First-principles data

Q: What does r2SCAN give for In₃Ho₂ (P4/m, tetragonal)?
A: The formation energy from the elements is -0.55 eV atom⁻¹.

Q: What does r2SCAN+rVV10 give for Mn₂NaRbP₂ (P4/nmm, tetragonal)?
A: The atomic volume is 21.3 Å³/atom.

Task: estimate the r2SCAN+U result for CuKCl₃ (Cmcm, orthorhombic).
Answer: largest atomic magnetic moment 0.52 μ_B, magnetization 0.00 T and min(E_non-FM) − EFM -91 meV per magnetic atom

Q: What does HSE06 give for Hf₁₅BaO₃₁ (P1, triclinic)?
A: The calculated energy gap is 4.92 eV.

Task: estimate the r2SCAN+rVV10 result for TaSn₂YN₄ (I4̄2m, tetragonal).
Answer: magnetic moment per atom 0.00 Bohr magnetons per atom

Q: What does r2SCAN give for LaMgCo2 (Pmma) (remark: the magnetic order is undecided)?
A: The magnetic moment per atom is 0.76 Bohr magnetons per atom.

Task: estimate the HSE06 result for As₁₆O₄₁ (P1, triclinic).
Answer: calculated energy gap 3.07 eV

Q: What does evGW0 from r2SCAN give for AlGeSe (P3̄m1, trigonal)?
A: The lowest direct quasiparticle bandgap at the evGW₀ level is 1.88 eV.

Task: estimate the HSE06 result for Na₂₁CdZr₁₂O₃₇N (Pm, monoclinic).
Answer: atomic volume 12.8 Å³/atom

Task: estimate the PBEsol+DMFT at 600 K with a fixed double counting result for Al₉Mn₃Y₂Ca₄ (P3̄m1, trigonal).
Answer: relative DMFT spectral weight of the magnetic ions at the poorer gap edge (taken as 0 for no gap or a gap set by a wide band) 0.00 % and average long-lived magnetic moment of the Mn atoms from DMFT 3.28 μ_B

Task: estimate the r2SCAN+rVV10 result for NiHfS3 (P-31c).
Answer: theoretical density 5.93 g cm⁻³, E_compound − E_competing phases 64 meV/atom and cohesive energy of the solid 5.39 eV atom⁻¹

Task: estimate the r2SCAN+rVV10 result for Fe₂Bi₄O₉ (P1, triclinic).
Answer: energy lowering from the most stable collinear to a non-collinear spin structure 15.3 meV per magnetic atom, stabilisation energy of non-collinear magnetic order at fixed crystal structure 8.5 meV per magnetic atom, energy lowering from the most stable planar or collinear to a non-coplanar spin structure 0.9 meV per magnetic atom, stabilisation energy of the lowest-energy order found (collinear or non-collinear) with respect to the candidate's own magnetic order 15.3 meV per magnetic atom, angle between the nearest non-collinear spins 125 ° and net magnetization per magnetic atom after relaxation of the spin directions 0.00 μ_B

Q: What does r2SCAN give for GaTaHf₃Si(010) (C2, monoclinic)?
A: The surface energy γ is 2.71 J/m^2.

Task: estimate the r2SCAN result for In₂Mn₃Cr₃ (P4/mmm, tetragonal).
Answer: theoretical density 7.12 g cm⁻³, E_compound − E_competing phases 32 meV/atom, cohesive energy of the solid 3.11 eV atom⁻¹ and electronic density of states at the Fermi level N(EF) 0.48 per eV per atom

Task: estimate the r2SCAN result for Al₃VZr₂ (P6₃/mmc, hexagonal).
Answer: atomic volume 17.9 Å³/atom

Task: estimate the r2SCAN result for GaCuMn₂ (P4/mmm, tetragonal).
Answer: theoretical density 7.32 g cm⁻³, E_compound − E_competing phases 79 meV/atom, cohesive energy of the solid 3.40 eV atom⁻¹ and electronic density of states at the Fermi level N(EF) 0.61 per eV per atom

Q: What does the RPA on the bulk modulus (on r2SCAN's orbitals) give for ZnTc₂Si₃ (Amm2, orthorhombic)?
A: The RPA bulk modulus is 212 GPa.

Task: estimate the r2SCAN+rVV10 result for PbCdO₄H₂ (P2₁/c, monoclinic).
Answer: magnetic moment per atom 0.00 Bohr magnetons per atom

Task: estimate the r2SCAN result for InSc₂N₃ (P3̄m1, trigonal).
Answer: calculated energy gap 1.41 eV

Q: What does r2SCAN give for Y3ZrH8 (Pm-3m)?
A: The magnetic moment per atom is 0.00 Bohr magnetons per atom.

Task: estimate the r2SCAN+rVV10 result for Mo₂WMgSe₆ (P1̄, triclinic).
Answer: atomic volume 20.4 Å³/atom

Q: What does r2SCAN give for CaNiPd6 (Fm-3m)?
A: The largest atomic magnetic moment is 1.26 μ_B, the magnetization is 0.00 T, the magnitude of the spin polarization at the Fermi level is 0.00 % and the min(E_non-FM) − EFM is -71 meV per magnetic atom.

Task: estimate the r2SCAN result for WIn₃N₅ (P2₁, monoclinic).
Answer: theoretical density 6.62 g cm⁻³, E_compound − E_competing phases 77 meV/atom and cohesive energy of the solid 4.49 eV atom⁻¹

Q: What does r2SCAN give for Mn₂VC (Pnma, orthorhombic)?
A: The K0 is 155 GPa.